First-principles data

Q: What does AM05 give for ZrTi5O3 (space group P31m)?
A: The formation energy is -1.85 eV per atom.

Q: What does DFT-r2SCAN give for titanium iridium nickel germanide (TiIrNiGe) (space group I4̄m2)?
A: The density of states within about 0.2 eV of the Fermi level is 0.873 states/eV per atom and the mean Fermi velocity is 2.210 10⁵ m/s.

Task: estimate the DFT-HSE06 result for NaIrTe2 (space group P63/mmc) (-1.5% biaxial strain in the (0001) plane).
Answer: strain normal to the (0001) plane 1.326 %

Task: estimate the TASK result for 8H-carborundum (at 4 GPa).
Answer: calculated smallest direct gap 3.596 eV
When SiC (cubic, F-43m) at ambient pressure is measured, the smallest direct gap is 6.0 eV (300 K).

Task: estimate the DFT-PBEsol result for ordered Sn₀.₂₅Ge₀.₇₅S₀.₅Se₀.₅ (space group R3m) (at 3 GPa).
Answer: volume 20.6 Å³ per atom

Q: What does PBEsol+SOC give for rubidium palladium copper fluoride (Rb₂PdCuF₆) (space group Fm3̄m) (on the lattice of Rb2PdAgF6)?
A: The density of states within about 0.2 eV of the Fermi level is 0.408 states/eV per atom and the largest spin moment on one atom is 0.001 μB.

Q: What does DFT-r2SCAN give for Li6YLuBi4 (space group C2/m)?
A: The formation energy is -0.78 eV per atom.

Task: estimate the WC result for intermetallic TaAgCu₂ (space group P4/mmm).
Answer: density of states within about 0.2 eV of the Fermi level 0.657 states/eV per atom and mean Fermi velocity 4.864 10⁵ m/s

Task: estimate the DFT-r2SCAN result for intermetallic Nb₃Ni (space group Pm3̄n).
Answer: resistivity at 300 K 102.2 μΩ cm

Task: estimate the PET-MAD-S 1.6+D3(BJ) (machine-learned potential) result for Zn₆Te₅S (space group Cm).
Answer: volume 26.3 Å³ per atom

Q: What does DFT-HSE06 give for intermetallic NiTa₇ (space group P4/mmm)?
A: The volume is 17.1 Å³ per atom.

Q: What does r2SCAN+rVV10 give for intermetallic La₂Pd₃NiAl₂ (space group P3m1)?
A: The density of states within about 0.2 eV of the Fermi level is 0.573 states/eV per atom.